Calculated properties

splitting of surface-bound SiH₂Cl into surface-bound SiH₂ and one chlorine adatom on the nickel/silicon-terminated (010) face of NiSi (b the shortest axis, c the longest) by optB88-vdW//rev-vdW-DF2 (remark: not checked against measurements) => reaction energy E_rxn, non-interacting separate adsorbates -0.66 eV
SiH₂Cl₂ + HCl → SiHCl₃ + H₂ (gas-phase protonolysis) by transition-state theory with Eckart tunneling on ωB97M-V//ωB97X-D3(BJ) (remark: this method missed its lab check on rates) => log10 k at 100 °C (high-pressure limit, k in cm³ molecule⁻¹ s⁻¹) -34.5, log10 k at 200 °C (high-pressure limit, k in cm³ molecule⁻¹ s⁻¹) -29.9, log10 k at 300 °C (high-pressure limit, k in cm³ molecule⁻¹ s⁻¹) -26.9, log10 k at 400 °C (high-pressure limit, k in cm³ molecule⁻¹ s⁻¹) -24.7
splitting of the silicon model compound SiH₂(SiH₃)-SiH₃ at the Si-Si bond by NH₃ in water, extra explicit H2O: 3, etchant: 1 mol/L, pathway: direct, no adduct by r2SCAN-D4/SMD//B3LYP-D4 (remark: this method missed its lab check) => ΔGRC relative to isolated reactants (T = 25 °C) 32.8 kJ/mol, relative Gibbs free energy of TS1 (Si-N bond making, Si-Si bond breaking, 25 °C, separated reactants = 0) 147.5 kJ/mol, free energy at 25 °C of the bond-cleaved intermediate with a new group on the centre, relative to the isolated reactants 142.9 kJ/mol, G(TS2, 2 H transfers) − G(separated reactants) at 25 °C 140.6 kJ/mol, product-complex free energy at 25 °C, referenced to the free reactants -11.1 kJ/mol
the gas-phase reaction WCl(NH2)5 → W(NH2)5 + Cl by a collision-limit estimate on ωB97M-V//PBE0-D3(BJ) (remark: not checked against measurements) => log₁₀ of the upper-bound high-pressure-limit rate coefficient in s⁻¹ at 200 °C -10.3, log₁₀ of the upper-bound high-pressure-limit rate coefficient in s⁻¹ at 300 °C -5.4, log₁₀ of the upper-bound high-pressure-limit rate coefficient in s⁻¹ at 400 °C -1.9